{"formula": "1T-HfS2", "sg": "P-3m1", "xc": "DFT (LDA)", "hole mass (harmonic mean over directions) [m_e]": 0.536}
{"formula": "rhombohedral TaSiC2", "sg": "R3m", "case": "-0.8% uniaxial strain along [1-100]", "xc": "DFT-PBE", "volume [Å³ per atom]": 12.4}
{"formula": "AuScO2", "sg": "R-3m", "xc": "DFT-r2SCAN", "theoretical band gap [eV]": 2.20}
{"formula": "rhombohedral SrZrPd2Bi2", "sg": "R3m", "case": "+0.5% uniaxial strain along [1-100]", "xc": "DFT-PBE", "remark": "doubtful: the gap is so narrow that the bands may be crossed or inverted", "theoretical band gap [eV]": 0.05}
{"formula": "face-centered cubic Co", "xc": "PBE+D2", "net magnetic moment [μB per atom]": 1.67, "measured": "saturation moment per atom 1.75 μB (fcc)"}
{"formula": "tetragonal Al4P2AsSb", "sg": "P-42m", "xc": "DFT-PBEsol", "elastic constant C33 [GPa]": 107.6, "elastic constant C44 [GPa]": 49.32, "Poisson's ratio (Hill average)": 0.275, "Vickers hardness (empirical estimate) [GPa]": 5.825, "longitudinal speed of sound in a polycrystal [km/s]": 6.138, "transverse speed of sound in a polycrystal [km/s]": 3.422}
{"formula": "tetragonal MnFe2Ni9", "sg": "P4/mmm", "case": "-0.5% biaxial strain in the (001) plane", "xc": "DFT-PBE", "net magnetic moment [μB per atom]": 1.19}
{"formula": "trigonal Ga3As2Sb", "sg": "P3m1", "case": "-2% biaxial strain in the (0001) plane", "xc": "PET-MAD-S 1.6 (machine-learned potential)", "energy relative to the unstrained cell [meV/atom]": 8.430, "mean in-plane stress, positive in tension [GPa]": -2.820}
{"formula": "rhombohedral Bi3AlO6", "sg": "R3", "case": "+3% biaxial strain in the (0001) plane, other dimensions held", "xc": "WC", "theoretical band gap [eV]": 2.18}
{"formula": "tetragonal BaSrTi2S6", "sg": "P4/mmm", "xc": "DFT-r2SCAN", "density of states within about 0.2 eV of the Fermi level [states/eV per atom]": 0.185}
{"formula": "cubic FeRu", "sg": "Pm-3m", "xc": "MACE-MPA-0 (machine-learned potential)", "remark": "without LO-TO splitting", "highest zone-center phonon frequency [cm⁻¹]": 175}
{"formula": "Hf3N4", "sg": "I-43d", "xc": "DFT-PBEsol", "static dielectric constant": 14.3, "measured": "Hf3N4 (amorphous): static permittivity 30 (film, grown by atomic layer deposition)"}
{"formula": "monoclinic CsSc3Au2Te6", "sg": "C2/m", "case": "-1.5% uniaxial strain along [010]", "xc": "SevenNet-0 (machine-learned potential)", "energy relative to the unstrained cell [meV/atom]": 0.774, "uniaxial stress, positive in tension [GPa]": -0.522}
{"formula": "ordered WTe1.5S0.5", "case": "2D form, -1.5% biaxial strain in its plane", "xc": "DFT-HSE06", "theoretical smallest direct gap [eV]": 1.838}
{"formula": "tetragonal CaSn2Pb", "sg": "P4/mmm", "case": "on the lattice of LaSn2Pb", "xc": "DFT-PBE", "remark": "doubtful", "density of states within about 0.2 eV of the Fermi level [states/eV per atom]": 0.367, "mean Fermi velocity [10⁵ m/s]": 5.503}
{"formula": "monoclinic ordered Cd0.25Zn0.75O", "sg": "C2/m", "xc": "DFT-PBEsol", "remark": "doubtful", "hole mass (harmonic mean over directions) [m_e]": 0.736}